Computed values

crystal	symmetry	system	functional	remark	surface energy [J m-2]	observed
Cd2PCl (11-20) surface	R3m	6.5 Å thick film	DFT (PBEsol)	-	0.27	-
TiNiGeSi (100) surface	Pmn2_1	3.9 Å thick film	SevenNet-0 (machine-learned potential)	-	1.09	-
PdAu	R-3m	(11-20) surface, 10.1 Å film	SevenNet-l3i5 (machine-learned potential)	-	1.31	-
niobium carbide (110) surface	F-43m	5.1 Å thick film	DFT (PBEsol)	-	2.17	NbC (Fm-3m): mean surface energy = 2.35 J/m²
tantalum pentoxide (110) surface	Cmmm	11.0 Å thick film	RPBE	doubtful: it includes the strain energy of another functional's geometry	0.38	-
RbCuTe (100) surface	P4/nmm	4.7 Å thick film	MACE-MPA-0+D3(BJ) (machine-learned potential)	-	0.33	-
dinickel boride (101) surface	I4/mcm	8.1 Å thick film	MACE-MPA-0 (machine-learned potential)	-	2.85	-
ZrRuNiSi2 (100) surface	I-4m2	7.7 Å thick film	r2SCAN+rVV10	doubtful: it includes the strain energy of another functional's geometry	2.75	-
beta-LiPb (110) surface	-	22.7 Å thick film	PET-OMat-S (machine-learned potential)	-	0.41	-
TaW2Mo (010) surface	Cmm2	6.8 Å thick film	EAM (force field)	-	2.33	-
δ′-niobium nitride (10-10) surface	P6_3/mmc	7.7 Å thick film	DFT (PBE)	-	2.20	-
half-Heusler TiPtGe (110) surface	F-43m	6.3 Å thick film	DFT (PBEsol)	-	2.17	-
A-type gadolinium oxide (0001) surface	-	5.8 Å thick film	r2SCAN meta-GGA	doubtful: it includes the strain energy of another functional's geometry	0.82	-
ordered In0.4Al0.6As0.8Sb0.2 (11-20) surface	R3m	8.5 Å thick film	DFT (PBE)	-	0.49	-
Pt2Mo-type VNi2	Immm	(010) surface, 5.3 Å film	DFT (PBEsol)	-	3.27	-
hafnium monosilicide (11-20) surface	P6_3/mmc	3.7 Å thick film	DFT (PBEsol)	doubtful: it includes the strain energy of another functional's geometry	1.62	-
GaAl5N6 (10-10) surface	P31m	14.1 Å thick film	DFT (PBE)	-	2.20	-
MgZn2S3 (010) surface	Cc	11.5 Å thick film	DFT-LDA	-	0.68	-
ordered Ga0.6Al0.4As0.8Sb0.2 (11-20) surface	R3m	4.1 Å thick film	vdW-DF-cx	doubtful: it includes the strain energy of another functional's geometry	0.64	-
magnesium tin nitride (11-20) surface	P3m1	3.5 Å thick film	DFT (PBE)	-	1.09	-
ordered Ga0.6Al0.4As0.2Sb0.8 (010) surface	Cm	8.6 Å thick film	SevenNet-0 (machine-learned potential)	-	0.41	-
B2 nickel monoaluminide (110) surface	-	16.2 Å thick film	DFT (PBEsol)	-	1.81	-
In3Al2GaN6 (010) surface	Cm	14.9 Å thick film	DFT (PBEsol)	-	1.55	-
Cd2PI	P3m1	(11-20) surface, 8.7 Å film	DFT (PBEsol)	-	0.25	-